Simulation summary

compound & space group & system & functional & remark & result \\
\hline
C$_2$N$_2$H$_5$Cl & No. 36 & nanosheet, 3L & HISS & doubtful & ionization energy 8.89 eV \\
LaYNi$_2$Ge$_4$ (lanthanum yttrium nickel germanide) & No. 5 & Sb$_{Ge}$ (site 1 of 4), on 1 of 16 sublattice sites & r2SCAN & - & a 4.249 Å; cell parameter along the b axis 16.80 Å; cell parameter along the c axis 4.201 Å; average bond length at the dopant site (4 nearest neighbors) 2.491 Å; volumetric strain based on volume per atom 1.543 % \\